DFT results

The (100) surface of NbPd4 (I4/m) (15.6 Å film) was studied in vdW-DF3-opt2, where its work function equals 4.77 eV.

Within vdW-DF3-opt2, cubic Pd₂Si(111) surface (Fm3̄m) (film thickness 13.1 Å) is found to have a work function of 4.76 eV. As measured, Pd2Si (P-62m) has a work function of 5.1 eV.

tetragonal Pd₂ZrSr(110) surface (P4/mmm) (film thickness 4.8 Å) was studied in r2SCAN+SOC, where its work function equals 2.85 eV.

hexagonal Fe₂Mg(101̄0) surface (P6₃/mmc) (film thickness 8.3 Å) was studied in MGGAC, where its work function equals 3.88 eV.

Within MVS, tetragonal Al₅CuNi₂Ti₂(100) surface (P4/mbm) (film thickness 17.4 Å) is found to have a work function of 4.51 eV.

tetragonal CoNbSi(001) surface (P4/nmm) (film thickness 18.5 Å) was studied in GGA-PBEsol, where its work function equals 3.42 eV.

trigonal Ti₂HfC₂N(112̄0) surface (P3m1) (film thickness 4.7 Å) was studied in r²SCAN, where its work function equals 3.67 eV.

trigonal NiPt₂Ru₃(112̄0) surface (P3m1) (film thickness 5.4 Å) was studied in GGA-PBEsol, where its work function equals 4.88 eV.

Within GGA-PBEsol, tetragonal Pt₂YMg(110) surface (P4/mmm) (film thickness 4.9 Å) (remark: doubtful) is found to have a work function of 3.71 eV.

hexagonal Ga₂Au₃Pd₃(101̄0) surface (P6̄2m) (film thickness 18.3 Å) was studied in r²SCAN, where its work function equals 4.81 eV.

The (11-20) surface of Ti3InS6 (R-3) (8.7 Å film) was studied in GGA-PBEsol, where its work function equals 5.16 eV.

Within rMS-RPBEl, a (001) slab of Pt₃La₃P₂ (thickness ≈ 8 Å, indices referred to the ordered cell) is found to have a work function of 3.62 eV.